First-principles data

Task: estimate the DFT (PBEsol) result for monoclinic ordered Hf0.25Ti0.75O2 (space group #6).
Answer: minimum first-shell distance around Hf 1.918 angstrom and longest Hf bond length in the first coordination shell 2.107 angstrom

Task: estimate the DFT (r2SCAN) result for monoclinic HfTaC2 (space group #6).
Answer: minimum first-shell distance around Hf 2.282 angstrom and longest Hf bond length in the first coordination shell 2.308 angstrom

Task: estimate the DFT (r2SCAN) result for HfTiSi2 (space group P21/m).
Answer: minimum first-shell distance around Hf 2.646 angstrom and longest Hf bond length in the first coordination shell 2.819 angstrom

Q: What does DFT (PBEsol) give for monoclinic Sn2HfGeSi2N8 (space group #8)?
A: The minimum first-shell distance around Hf is 2.083 angstrom and the longest Hf bond length in the first coordination shell is 2.234 angstrom.

Task: estimate the DFT (PBEsol) result for Hf6C5 (space group C2/m).
Answer: minimum first-shell distance around Hf 2.218 angstrom and longest Hf bond length in the first coordination shell 2.334 angstrom

Task: estimate the PBE+D3(BJ) result for monoclinic Hf2ZrSnS8 (space group #10).
Answer: minimum first-shell distance around Hf 2.545 angstrom and longest Hf bond length in the first coordination shell 2.554 angstrom

Task: estimate the DFT (PBEsol) result for monoclinic ordered Hf0.25Ti0.75N (space group #12).
Answer: minimum first-shell distance around Hf 2.160 angstrom and longest Hf bond length in the first coordination shell 2.254 angstrom

Task: estimate the DFT (PBE) result for monoclinic LiBiHf2O6 (space group #12).
Answer: minimum first-shell distance around Hf 1.889 angstrom and longest Hf bond length in the first coordination shell 2.098 angstrom

Q: What does DFT (r2SCAN) give for monoclinic ordered Hf0.25Zr0.5Ti0.25O2 (space group #10)?
A: The minimum first-shell distance around Hf is 2.080 angstrom and the longest Hf bond length in the first coordination shell is 2.090 angstrom.

Q: What does DFT (r2SCAN) give for monoclinic HfTi2IrSi4 (space group #6)?
A: The minimum first-shell distance around Hf is 2.634 angstrom and the longest Hf bond length in the first coordination shell is 2.804 angstrom.

Q: What does DFT (PBEsol) give for monoclinic Hf3VO8 (space group #12)?
A: The minimum first-shell distance around Hf is 2.043 angstrom and the longest Hf bond length in the first coordination shell is 2.099 angstrom.

Task: estimate the PBE+D3(BJ) result for monoclinic HfMoS4 (space group #6).
Answer: minimum first-shell distance around Hf 2.504 angstrom and longest Hf bond length in the first coordination shell 2.569 angstrom

Task: estimate the PBE+D3(BJ) result for monoclinic ordered Hf0.5Ti0.5Se2 (space group #12).
Answer: minimum first-shell distance around Hf 2.641 angstrom and longest Hf bond length in the first coordination shell 2.642 angstrom

Task: estimate the PBE+D3(BJ) result for monoclinic hafnium trisulfide (HfS3) (space group #11).
Answer: minimum first-shell distance around Hf 2.578 angstrom and longest Hf bond length in the first coordination shell 2.679 angstrom

Q: What does PBE+D3(BJ) give for monoclinic ordered HfS0.5Se0.5Te (space group #8)?
A: The minimum first-shell distance around Hf is 2.521 angstrom and the longest Hf bond length in the first coordination shell is 2.884 angstrom.

Task: estimate the DFT (PBE) result for monoclinic HfSnC2 (space group #8).
Answer: minimum first-shell distance around Hf 2.178 angstrom and longest Hf bond length in the first coordination shell 2.186 angstrom

Q: What does r2SCAN+D3(BJ) give for monoclinic ordered Hf0.5Zr0.5TaTe4 (space group #10)?
A: The minimum first-shell distance around Hf is 2.853 angstrom and the longest Hf bond length in the first coordination shell is 2.854 angstrom.

Task: estimate the DFT (PBE) result for monoclinic HfWO4 (space group #7).
Answer: minimum first-shell distance around Hf 2.038 angstrom and longest Hf bond length in the first coordination shell 2.562 angstrom

Task: estimate the DFT (PBE) result for monoclinic W4Hf3Si5 (space group #8).
Answer: minimum first-shell distance around Hf 2.711 angstrom and longest Hf bond length in the first coordination shell 3.571 angstrom

Task: estimate the DFT (PBEsol) result for HfZr3O8 (space group P-42m) (-2% biaxial strain in the (110) plane) (remark: doubtful).
Answer: minimum first-shell distance around Hf 2.019 angstrom, longest Hf bond length in the first coordination shell 2.039 angstrom and lattice strain perpendicular to the (110) planes 1.832 %

Q: What does DFT (r2SCAN) give for monoclinic Hf6ZrN7 (space group #12)?
A: The minimum first-shell distance around Hf is 2.226 angstrom and the longest Hf bond length in the first coordination shell is 2.277 angstrom.

Q: What does PBE+D3(BJ) give for monoclinic ordered Hf0.5Zr0.5S2 (space group #12)?
A: The minimum first-shell distance around Hf is 2.534 angstrom and the longest Hf bond length in the first coordination shell is 2.538 angstrom.

Q: What does DFT (r2SCAN) give for monoclinic HfSnTe2Se2 (space group #5)?
A: The minimum first-shell distance around Hf is 2.510 angstrom and the longest Hf bond length in the first coordination shell is 2.744 angstrom.

Task: estimate the DFT (PBEsol) result for monoclinic HfGe2SiO8 (space group #6).
Answer: minimum first-shell distance around Hf 2.011 angstrom and longest Hf bond length in the first coordination shell 2.103 angstrom